At the r2SCAN level, Mo3Ni2O8 in P63mc, hexagonal shows a spin-spiral stabilization energy relative to the most stable collinear configuration of 0.0 meV per magnetic atom, a spin-spiral rotation angle per unit length of 0 ° per nm and an angular deviation δθ from collinearity for the nearest twisted spin pair in the magnetic spiral of 0.00 deg.

According to r2SCAN+U, KV2O5 in P4/n has a density ρ of 2.74 g/cc.

According to r2SCAN, N3ScTiV in Imm2, orthorhombic has a highest magnetic moment on any atom of 1.55 μB, a μ_0M of 0.00 T and an energy of the lowest non-ferromagnetic order relative to the ferromagnetic state of -197 meV per magnetic atom.

At the r2SCAN level, the (110) facet of MnN in F-43m, cubic shows an E_surf of 1.41 J/m².

According to r2SCAN, C4Ni6Sr5 in C2/m, monoclinic has a mean atomic volume of 18.3 A^3/atom.

According to r2SCAN, Ba2ZnMoO6 in Pmc21 has a r2SCAN electronic dielectric constant of 4.01.

According to r2SCAN, O5RuSr in P21/m, monoclinic has a mean atomic volume of 12.9 A^3/atom.

At the r2SCAN level, In2N4SiZn in Pna21, orthorhombic shows a density ρ of 6.19 g/cc, an energy above the convex hull of competing phases of 57 meV/atom and a cohesive energy of 4.24 eV per atom.

According to r2SCAN+rVV10, BiSc3Te6 in C2/m, monoclinic has a density ρ of 5.88 g/cc, an energy above the convex hull of competing phases of 40 meV/atom and a cohesive energy of 4.13 eV per atom.

At the r2SCAN level, ordered Sr0.5Ca0.5ZrNSF in Pmm2, orthorhombic shows a shear modulus G of 53 GPa and a Young's modulus of 133 GPa.

At the r2SCAN level, the (210) facet of FeNiSi in Pnma, orthorhombic shows an E_surf of 1.90 J/m².

At the r2SCAN level, S3Tm2 in Immm, orthorhombic (remark: 4f moments left out) shows a magnetic moment of 0.00 μB per atom.